DFT results

compound, symmetry, system, functional, remark, result
GaZnNO(0 1 0), "Pmc21, No. 26", 16.7 Å thick, HSE12s, -, electron affinity 3.97 eV
Al2PtBa, "Cmcm, No. 63", -, PET-OMAD-S (machine-learned potential), -, energy of formation -0.76 eV/atom
alpha-MoO3, -, "vanadium incorporated on the molybdenum sublattice, doped with 25% vanadium", DFT-LDA, "doubtful: the moment doesn't fit the electron count, so bands are partly filled on this k-mesh", net spin moment of the cell 0.837 μB; largest spin moment on one atom 0.366 μB
GaBa, "R-3m, No. 166", "neutral native barium interstitial (Ba_i), 28-site supercell, μ_Ba at the Ba-rich limit", DFT (PBEsol), -, defect formation energy 1.24 eV
Al6Au2Pd(1 0 0), "Immm, No. 71", 4.2 Å thick, DFT-LDA, -, work function 4.77 eV
Fe2WMo5S8, "P1, No. 1", -, MACE-MPA-0 (machine-learned potential), -, volume 17.2 Å³/atom
MnErO3, "Pnma, No. 62", -, HSE12s, -, net moment 1.40 μB/atom
AuPt2Hf, -, "thin (110)-oriented layer, film thickness ~12 Å", DFT-LDA, -, density of states within about 0.2 eV of the Fermi level 0.347 states/eV per atom